When a 2D sheet of rhombohedral hafnium disulfide (R-3m) (layer count 2) is calculated with HSE06+D3, the electron effective mass is 0.42 m_e.

We ran PBEsol on tetragonal Nb4Co4Ga2SbAs (I-4) (remark: doubtful) and found that its electron effective mass is 0.29 m_e.

We ran LDA on a 2D sheet of trigonal YHBrI (P-3m1) (layer count 2) and found that its electron effective mass is 1.30 m_e.

When a 2D sheet of orthorhombic SrThBr6 (Pmma) (1 ML) is calculated with r2SCAN+D3(BJ) (remark: doubtful), the electron effective mass is 9.30 m_e.

When a 2D sheet of monoclinic Hf2SSe3 (P2/m) (layer count 2) is calculated with r2SCAN, the electron effective mass is 0.37 m_e.

When monoclinic BaZrSn2O7 (C2) is calculated with HSE06, the electron effective mass is 0.46 m_e.

When tetragonal MgGa2GeN4 (I-42m) is calculated with PBEsol, the electron effective mass is 0.19 m_e.

We ran HSE06+D3 on a 2D sheet of rhombohedral HfZr3Se8 (R-3m) (layer count 2) and found that its electron effective mass is 0.34 m_e.

We ran HSE06 on rhombohedral K5LiSbAs (R3m) and found that its electron effective mass is 0.16 m_e.

When monoclinic KMgSbBr4Cl2 (C2) is calculated with OFR2 (remark: doubtful), the electron effective mass is 0.99 m_e.

We ran LDA on orthorhombic Sn2SiN4 (Imma) and found that its electron effective mass is 0.19 m_e.

We ran SCAN+rVV10 on NaCaClBr2 (Cmcm) and found that its electron effective mass is 0.36 m_e.

When orthorhombic Mg5S3TeSe (Imm2) is calculated with optB88-vdW (remark: doubtful), the electron effective mass is 0.28 m_e.

When Y4AlGa3O12 (P-1) is calculated with HLE16, the electron effective mass is 0.62 m_e.

When Sr4NiPd3Se8 (C2/m) is calculated with r2SCAN (remark: doubtful: the gap is so narrow that the bands may be inverted), the electron effective mass is 0.54 m_e.

When monoclinic Cs2RbKCd4P4 (C2/m) is calculated with PBEsol, the electron effective mass is 0.04 m_e.

We ran PBEsol on triclinic RbCdSbBr5Cl (P1) (remark: doubtful) and found that its electron effective mass is 1.06 m_e.

We ran PBEsol on monoclinic Ca3PbGe2O8 (C2) (remark: doubtful) and found that its electron effective mass is 1.64 m_e.

When CrGaS3 (Cmc21) is calculated with vdW-DF2, the electron effective mass is 1.06 m_e.

We ran r2SCAN-L on monoclinic SnGeZrF8 (Cm) (remark: doubtful) and found that its electron effective mass is 1.35 m_e.

When a 2D sheet of rhombohedral indium monosulfide (R-3m) (1 ML) is calculated with r2SCAN+D3(BJ)-ATM+SOC, the electron effective mass is 0.25 m_e.

We ran HISS on trigonal KNaCu2Te2 (P-3m1) and found that its electron effective mass is 0.18 m_e.

When rhombohedral chromium(III) chloride is calculated with r2SCAN+rVV10 (remark: doubtful), the electron effective mass is 2.65 m_e.

When tetragonal Sc2InN3 (I4/mmm) is calculated with MS2, the electron effective mass is 0.33 m_e.

We ran r2SCAN on trigonal Pb2CdSTe2 (P-3m1) and found that its electron effective mass is 0.20 m_e.

When rhombohedral CaTlSCl (R3m) is calculated with TASK, the electron effective mass is 1.16 m_e.

We ran LDA on orthorhombic K2PdS2 (Pbam) and found that its electron effective mass is 0.73 m_e.

We ran PBEsol on orthorhombic Ba2HfOS3 (Immm) and found that its electron effective mass is 0.56 m_e.

When a 2D sheet of monoclinic silver chromium thiophosphate (P2/c) (layer count 2) is calculated with r2SCAN (remark: not the ground state), the electron effective mass is 1.15 m_e.

We ran r2SCAN on monoclinic Ag3Sc2AlO6 (C2/m) and found that its electron effective mass is 0.56 m_e.

We ran BEEF-vdW on CaMnCl4 (P2/m) (remark: doubtful) and found that its electron effective mass is 2.64 m_e.

When a 2D sheet of orthorhombic InSb3S6 (Cmc21) (layer count 2) is calculated with rVV10, the electron effective mass is 0.25 m_e.